When Mn2FePtZn4 (Pmmm) is calculated with DFT-PBEsol, the E_f is -0.08 eV per atom.